{"compound": "GeSi3O8", "space_group": "Immm", "method": "GW (G0W0@PBEsol)", "theoretical lowest direct bandgap [eV]": 6.581}
{"compound": "AlB3N2P2", "space_group": "Pmm2", "method": "PBEsol+D3(BJ)", "theoretical lowest direct bandgap [eV]": 0.945}